{"compound": "(10-10) CoAg surface", "space_group": "P-3m1", "system": "thickness t = 9.3 Å", "method": "PBEsol+DMFT", "highest long-lived on-site d-electron moment in the paramagnetic (PM) phase [μ_B]": 1.435, "largest instantaneous d-electron local moment [μ_B]": 1.814, "quasiparticle mass renormalization": 3.657}
{"compound": "ScFeAl2", "space_group": "P4/mmm", "method": "PBEsol+DMFT", "highest long-lived on-site d-electron moment in the paramagnetic (PM) phase [μ_B]": 0.326, "largest instantaneous d-electron local moment [μ_B]": 1.661}
{"compound": "Fe3Pt2Pd", "system": "slab cut parallel to the (101) plane, thickness ≈ 10 Å, indexed as {301} in the underlying tetragonal cell", "method": "PBEsol+DMFT", "highest long-lived on-site d-electron moment in the paramagnetic (PM) phase [μ_B]": 2.857, "largest instantaneous d-electron local moment [μ_B]": 2.976}
{"compound": "Ti3Al2", "space_group": "C2/m", "method": "PBEsol+DMFT", "highest long-lived on-site d-electron moment in the paramagnetic (PM) phase [μ_B]": 0.304, "largest instantaneous d-electron local moment [μ_B]": 1.679, "quasiparticle mass renormalization": 1.278}
{"compound": "Hf2Zr2Ir2CoNi", "space_group": "P-4m2", "method": "PBEsol+DMFT", "highest long-lived on-site d-electron moment in the paramagnetic (PM) phase [μ_B]": 0.806, "largest instantaneous d-electron local moment [μ_B]": 1.552, "quasiparticle mass renormalization": 1.548}
{"compound": "MnRhCoSi", "space_group": "F-43m", "system": "Ni replacing Co (Ni_Co), substitution level 1/8", "method": "PBEsol+DMFT", "highest long-lived on-site d-electron moment in the paramagnetic (PM) phase [μ_B]": 3.619, "largest instantaneous d-electron local moment [μ_B]": 3.765}
{"compound": "ferroelectric LiNbO3", "method": "PBEsol+DMFT", "highest long-lived on-site d-electron moment in the paramagnetic (PM) phase [μ_B]": 0.015, "largest instantaneous d-electron local moment [μ_B]": 1.359}
{"compound": "HfCoAl2", "space_group": "P4/mmm", "system": "Zr replacing Hf (Zr_Hf), substitution level 1/8", "method": "PBEsol+DMFT", "highest long-lived on-site d-electron moment in the paramagnetic (PM) phase [μ_B]": 0.316, "largest instantaneous d-electron local moment [μ_B]": 1.354}
{"compound": "TlMnCl3", "space_group": "Pnma", "system": "(001) surface, 21.7 Å film", "method": "PBEsol+DMFT", "highest long-lived on-site d-electron moment in the paramagnetic (PM) phase [μ_B]": 4.877, "largest instantaneous d-electron local moment [μ_B]": 4.889}
{"compound": "LiTaRuSi", "space_group": "F-43m", "system": "neutral Si-on-Ru antisite defect (Si_Ru), 32-atom supercell", "method": "PBEsol+DMFT", "highest long-lived on-site d-electron moment in the paramagnetic (PM) phase [μ_B]": 0.038, "largest instantaneous d-electron local moment [μ_B]": 1.462}
{"compound": "Co2ZnGe", "space_group": "P4/mmm", "method": "PBEsol+DMFT", "highest long-lived on-site d-electron moment in the paramagnetic (PM) phase [μ_B]": 0.194, "largest instantaneous d-electron local moment [μ_B]": 1.346, "quasiparticle mass renormalization": 1.473}
{"compound": "Mn12Si3Ge", "space_group": "Pm-3m", "method": "PBEsol+DMFT", "highest long-lived on-site d-electron moment in the paramagnetic (PM) phase [μ_B]": 2.297, "largest instantaneous d-electron local moment [μ_B]": 2.745}